{"formula": "tetragonal V₂CrCN₂", "sg": "I4/mmm", "case": "at the lattice parameters of CrNb₂CN₂", "xc": "r²SCAN", "mean density of states in a window of roughly ±0.2 eV centred on EF [states/eV per atom]": 0.734, "spin polarization near the Fermi level [%]": 78.56, "largest single-site spin moment (m_max) [μ_B]": 2.763}
{"formula": "tetragonal Mo-Pt-Ni compound MoPt₄Ni₄", "sg": "I4/mmm", "xc": "TM", "mean density of states in a window of roughly ±0.2 eV centred on EF [states/eV per atom]": 1.250}
{"formula": "cubic Ti-Ru-In compound TiRu₄In", "sg": "F4̄3m", "xc": "r²SCAN+rVV10", "mean density of states in a window of roughly ±0.2 eV centred on EF [states/eV per atom]": 1.052}
{"formula": "monoclinic Cr-Rh compound CrRh₂", "sg": "Cm", "xc": "vdW-DF3-opt2", "mean density of states in a window of roughly ±0.2 eV centred on EF [states/eV per atom]": 1.078}
{"formula": "Cd2Hg3S3Se2", "sg": "R-3m", "xc": "MS2", "mean density of states in a window of roughly ±0.2 eV centred on EF [states/eV per atom]": 0.350}
{"formula": "trigonal Nb-Ru-Mo compound Nb₄Ru₂Mo₃", "sg": "P3̄m1", "xc": "r²SCAN", "mean density of states in a window of roughly ±0.2 eV centred on EF [states/eV per atom]": 0.627}
{"formula": "orthorhombic Nb-Zr-W compound Nb₃Zr₂W₃", "sg": "Immm", "xc": "HISS", "mean density of states in a window of roughly ±0.2 eV centred on EF [states/eV per atom]": 0.685}
{"formula": "tetragonal lanthanum cobalt silicide (LaCoSi)", "sg": "P4/nmm", "xc": "r²SCAN", "mean density of states in a window of roughly ±0.2 eV centred on EF [states/eV per atom]": 0.507, "spin polarization near the Fermi level [%]": 14.40, "largest single-site spin moment (m_max) [μ_B]": 0.615, "orbital moment of the most magnetic element [μ_B]": 0.016}
{"formula": "orthorhombic ruthenium aluminum silicide (Ru₃Al₂Si)", "sg": "Cmmm", "case": "+4.5% biaxial strain parallel to (100), zero out-of-plane strain", "xc": "SCAN+rVV10", "mean density of states in a window of roughly ±0.2 eV centred on EF [states/eV per atom]": 0.603, "strain energy Es [meV/atom]": 88.02, "average in-plane normal stress (+ tensile, − compressive) [GPa]": 22.07}
{"formula": "rhombohedral titanium chromium nitride (Ti₄CrN₅)", "sg": "R3̄m", "xc": "r²SCAN", "mean density of states in a window of roughly ±0.2 eV centred on EF [states/eV per atom]": 0.365, "spin polarization near the Fermi level [%]": -12.05, "largest single-site spin moment (m_max) [μ_B]": 2.630}
{"formula": "IrCuC4", "sg": "Cmmm", "case": "on the lattice of IrCuO4", "xc": "vdW-DF", "mean density of states in a window of roughly ±0.2 eV centred on EF [states/eV per atom]": 0.452}
{"formula": "tetragonal V-Ag compound VAg₃", "sg": "I4/mmm", "xc": "HSEsol", "remark": "not the ground state", "mean density of states in a window of roughly ±0.2 eV centred on EF [states/eV per atom]": 0.333, "spin polarization near the Fermi level [%]": 7.74, "largest single-site spin moment (m_max) [μ_B]": 3.064}
{"formula": "tetragonal Lu-Pd compound LuPd₄", "sg": "I4/m", "xc": "GGA-PBEsol", "mean density of states in a window of roughly ±0.2 eV centred on EF [states/eV per atom]": 0.426, "Hill shear modulus [GPa]": 53.03, "isotropic Young's modulus in the Voigt–Reuss–Hill (VRH) scheme [GPa]": 143.3, "elastic modulus C11 [GPa]": 231.6, "elastic modulus C12 [GPa]": 118.0, "elastic modulus C13 [GPa]": 134.8}
{"formula": "4H-Ag", "case": "under uniaxial strain of -3% in the [0001] direction", "xc": "LDA", "mean density of states in a window of roughly ±0.2 eV centred on EF [states/eV per atom]": 0.279, "average Fermi velocity [10⁵ m/s]": 13.42}
{"formula": "NbMo2Te6", "sg": "P-6m2", "xc": "rev-vdW-DF2", "mean density of states in a window of roughly ±0.2 eV centred on EF [states/eV per atom]": 0.414}
{"formula": "tetragonal Co-Pt-Au-Cu compound Co₂Pt₄AuCu", "sg": "P4mm", "case": "(110) biaxial strain, ε = -3%", "xc": "GGA-PBEsol", "mean density of states in a window of roughly ±0.2 eV centred on EF [states/eV per atom]": 0.901, "spin polarization near the Fermi level [%]": -46.34, "largest single-site spin moment (m_max) [μ_B]": 1.946, "strain energy Es [meV/atom]": 23.12, "average in-plane normal stress (+ tensile, − compressive) [GPa]": -9.433}